According to r2SCAN, a Ga atom (neighbours O at 1.81, 1.87, 1.88 and 1.93 Å; nearest metal Ga at 2.99 Å; 4.33 Å from the defect) at an O vacancy holding one H (charge 0; as H on metal; the missing O was bonded to 3 Ga; nearest metals Ga at 1.5 Å, Ga at 1.7 Å, Ga at 2.7 Å, Ga at 2.8 Å and Ga at 3.4 Å) in amorphous Ga2O3 (a-Ga2O3) (remark: not checked against measurements; a learned potential made the glass; this method's Ga and In couplings were 30 to 70% too small in two measured radicals; the isotropic part lacks core polarization; this form is never the stable one in HSE06) has an isotropic hyperfine coupling a_iso of gallium-69 of 95.0 MHz, a smallest-magnitude ⁶⁹Ga A-tensor principal value of 91.0 MHz, a ⁶⁹Ga hyperfine tensor eigenvalue of second-largest magnitude of 92.0 MHz and a ⁶⁹Ga hyperfine tensor eigenvalue of greatest magnitude of 101 MHz.
At the optB86b-vdW on r2SCAN geometries level, vacancy-mediated migration of Sn in Ni3Si (space group Pm-3m) (starting from an Sn_Ni–V_Ni pair, whose minimum-energy arrangement puts Sn on the Si sublattice) (remark: not checked against measurements; an upper bound; activation energies built on it missed their lab check) shows a migration barrier in all three dimensions of 1.24 eV and a maximum saddle-point energy of the dopant-moving jumps, with the lowest dopant–vacancy pair as zero of 0.57 eV.
At the DD-r2SCAN level, K on Al's site in wurtzite AlN (space group P63mc) (net spin 0 μB at charge 0 and 1 μB at charge -1) (remark: the spin is unsure; may be a broken-symmetry spin state) shows a charge-state transition level (−/0) referenced to the VBM of 2.23 eV and a charge-state transition level (−/0) under the CBM of 4.42 eV.
According to r2SCAN, the complex formed by a native C interstitial and a S-on-C substitution (C_i–S_C) in 4H-SiC (4H polytype, charge +1, C1 symmetry, local vibrational mode: the 2nd highest of 2 found about its light atoms, mainly a stretch of Si-C) (remark: may lie within the host's longitudinal optical band) has a harmonic vibrational frequency of 978 cm^-1 and a vibrational frequency in the harmonic approximation with the defect's C labelled as ¹³C rather than ¹²C of 969 cm^-1.
According to PBEsol, the band of the C-O stretch of CO bonded to Ni and Rh (2 modes per cell) at the reacting site after the step Ni(CO)4 → Ni(CO)3* + CO* on clean Rh(111) (slab model with a cell area of 1.0 nm²) (remark: the product may have lower forms) has a mean length of the bonds involved in the stretch of 1.174 Å.
According to DD-r2SCAN, the complex formed by a Sn-on-In substitution and a N-on-O substitution (SnIn–NO) in InGaZnO4 (space group P2/m) (with cation ordering, the In site having 6 O at 2.19 Å on average and the O site 1 Ga + 3 In at 2.15 Å on average, spin moment 1 μB at charge +1 and 0 μB at charge 0) (remark: the pair isn't bound at some charges; such barriers missed their lab check, and real ones can be far lower) has a classical electron capture barrier at charge +1 from the configuration coordinate diagram of 0.32 eV, a Marcus barrier height for electron trapping at the defect with charge +1 of 0.37 eV, an Eb,p (classical, CC diagram, q = 0 before capture) of 0.10 eV and an activation barrier for capture of a hole at charge 0, Marcus model of 0.06 eV.
According to PBEsol on HSE06 geometries, the complex formed by a Mg-on-Zr substitution and a Cl-on-O substitution (MgZr–ClO) in monoclinic ZrO2 (space group P2_1/c) (charge 0, spin 1/2, on the O site with 3 Zr at a mean 2.09 Å, about C1 symmetry, nucleus: O with 3 Zr at 2.05 to 2.13 Å, 2.69 Å from the atom with the most spin) (remark: this charge is never the stable one) has an a_iso(¹⁷O) of -4.78 MHz, an anisotropic part b of the ¹⁷O hyperfine interaction (A∥ = a_iso + 2b) of -8.57 MHz, an electric quadrupole interaction constant eQV_zz/h of O-17 of -0.90 MHz and an atomic spin population (Voronoi partitioning) of 0.054 electrons.
According to PBEsol, the band of the N-H stretch of weakly hydrogen-bonded NH bonded to two Si (2 modes per cell) at the reacting site before the step Ru(chd)(CO)3 → Ru(chd)(CO)2* + CO (chd = 1,3-cyclohexadiene) on (0001)-oriented β-Si3N4 with 6.0 NH2 and 6.0 NH surface species per nm² (slab model with a cell area of 1.5 nm²) (remark: such values missed their lab check in r2SCAN+rVV10) has an intensity-weighted band centre (harmonic) of 3161 cm^-1.